First-principles data

When the reaction SiH2Cl2(g) → SiH2Cl* + Cl* (dissociative adsorption) at two bonded surface atoms (bare Si and bare Si) on otherwise hydrogen-covered silicon (110) surface (1.25 nm² simulation cell) is calculated with transition-state theory on HSE06-D3(BJ)//r2SCAN+rVV10 (remark: r2SCAN+rVV10 missed its lab check on barriers), the log rate (base 10, s⁻¹ per free site) with the gas at 1 Torr as the initial state, at 400 °C is 4.0, the log rate (base 10, s⁻¹ per free site) with the gas at 1 Torr as the initial state, at 600 °C is 3.4, the log rate (base 10, s⁻¹ per free site) with the gas at 1 Torr as the initial state, at 800 °C is 3.0 and the log rate (base 10, s⁻¹ per free site) with the gas at 1 Torr as the initial state, at 1000 °C is 2.8.
We ran transition-state theory on HSE06-D3(BJ)//r2SCAN+rVV10 on the etch step (*O)2SiF2 + CHF3(g) → (*O)SiF3 + *OCHF2 (CHF3 breaking the Si-O back bond) on hydroxylated α-quartz SiO2(0001) (9.7 geminal silanols/nm²) (lateral cell size: 1.44 nm²) (remark: r2SCAN+rVV10 missed its lab check on barriers) and found that its log10 of the rate of passage through the TS in s⁻¹ per free site from the gas-phase reactant at 1 Torr and 25 °C is -50.0, its log10 of the rate of passage through the TS in s⁻¹ per free site from the gas-phase reactant at 1 Torr and 250 °C is -28.5, its log10 of the rate of passage through the TS in s⁻¹ per free site from the gas-phase reactant at 1 Torr and 600 °C is -16.8, its log10 of the rate constant in s⁻¹ for reaction from the adsorbed state at 25 °C is -43.7, its log10 of the rate constant in s⁻¹ for reaction from the adsorbed state at 250 °C is -20.6 and its log10 of the rate constant in s⁻¹ for reaction from the adsorbed state at 600 °C is -8.3.